First-principles data

Within r²SCAN+rVV10, a neutral O vacancy in BaAg2MnV2O8 (P-3) is found to have a change in total cell magnetization due to one vacancy of 0.00 Bohr magnetons.
A neutral vacant Sc site in YSc₅Pd₆ (P4/mmm, tetragonal) was studied in r2SCAN, where its change in total cell magnetization due to one vacancy equals 0.00 Bohr magnetons.
A neutral vacant O site in SnNbO₄ (C2/c, monoclinic) was studied in r2SCAN, where its change in total cell magnetization due to one vacancy equals 0.00 Bohr magnetons.
A neutral vacant O site in K₂Ti₄O₉ (C2/m, monoclinic) was studied in r2SCAN, where its change in total cell magnetization due to one vacancy equals 2 Bohr magnetons.
Within r²SCAN+rVV10, a neutral Te vacancy in sulvanite-type Cu3VTe4 (P-43m) is found to have a change in total cell magnetization due to one vacancy of 0.00 Bohr magnetons.
Within r2SCAN, a neutral In vacancy in BiInSeS2 (P21/m) is found to have a change in total cell magnetization due to one vacancy of 1 Bohr magnetons.
Within r2SCAN, a neutral Te vacancy in Ga2SiTe (I-42d) is found to have a change in total cell magnetization due to one vacancy of 0.00 Bohr magnetons.
A neutral vacant O site in Sr₂FeIrO₆ (P-1, triclinic) was studied in r2SCAN, where its change in total cell magnetization due to one vacancy equals -2 Bohr magnetons.